Computed values

Compound	Space group	Functional	Remark	Total magnetic moment per atom [Bohr magnetons per atom]	expt.
Zn₂ScSbO₆	R3, No. 146	r2SCAN meta-GGA	-	0.00	-
BiAl₂O₃F₃	P31m, No. 157	r2SCAN+rVV10	-	0.00	-
Sr₂BiGaS₅	Pnma, No. 62	r2SCAN+rVV10	-	0.00	-
TaO₂F (tantalum dioxyfluoride)	P4/mbm, No. 127	r2SCAN meta-GGA	-	0.00	-
BaCu₄Al	Cmmm, No. 65	r2SCAN meta-GGA	-	0.00	-
Na₅InO₄	Pmmn, No. 59	HSE06 hybrid DFT	-	0.00	-
ordered Cs₂Hf₀.₅Ti₀.₅As₂	I222, No. 23	r2SCAN+rVV10	-	0.00	-
Ti₉O₁₇	P1̄, No. 2	r2SCAN+U	-	0.00	-
NaTl7U2O10	P1	r2SCANh	-	0.00	-
Sb3NF6	R3	r2SCAN+rVV10	-	0.00	-
K₂Sc₃InSe₆	C2/m, No. 12	r2SCAN meta-GGA	-	0.00	-
AlTi₂O₅	Cmcm, No. 63	r2SCAN meta-GGA	-	0.12	-
CrO2	Pa-3	r2SCAN meta-GGA	-	0.67	CrO2 (tetragonal, P42/mnm): saturation moment per atom 0.667 μB (low temperature)
NbO(AsO4)	P4/n	HSE06 hybrid DFT	-	0.00	-
La₂Ta₂C₃	C2/m, No. 12	r2SCAN meta-GGA	-	0.00	-
Li₂SrGeO₄ (lithium strontium germanate)	I4̄2m, No. 121	r2SCAN meta-GGA	-	0.00	-
CuCd₂ZnS₄	I4̄2m, No. 121	r2SCANh	the magnetic order is undecided	0.00	-
ZnTa3S6	P6322	r2SCAN meta-GGA	-	0.00	-
Hf₅Tl₂B₈	P6̄m2, No. 187	r2SCAN meta-GGA	-	0.00	-
YHfBe₂Si₂	P3̄m1, No. 164	r2SCAN meta-GGA	-	0.00	-
K4Tl2PbHg8CdS16	F222	r2SCAN meta-GGA	-	0.00	-
Ga(OH)₂F	P2₁2₁2₁, No. 19	vdW-DF3-opt2	-	0.00	-
KBaScPoO6	R-3m	r2SCAN meta-GGA	-	0.00	-
Zn9Se8Cl2	P-4m2	r2SCAN+rVV10	-	0.00	-
Al₇TiV₇BO₂₈	P1, No. 1	r2SCANh	the magnetic order is undecided	0.16	-
Rh₅IrAs₃	Amm2, No. 38	r2SCAN meta-GGA	-	0.00	-
CuZnTi₄N₃	P3m1, No. 156	OFR2	-	0.00	-
Li₃NbO₄ (lithium orthoniobate)	I4̄2m, No. 121	r2SCAN meta-GGA	-	0.00	-
YMg15ScSi7O32	Cm	r2SCAN0	-	0.00	-
Sc7WN9	P312	r2SCAN meta-GGA	-	0.00	-
Li25Zr12CN23	Cm	r2SCAN meta-GGA	-	0.00	-
Cs₂W₂O₇ (cesium ditungstate)	P1̄, No. 2	r2SCAN+U+rVV10	-	0.00	-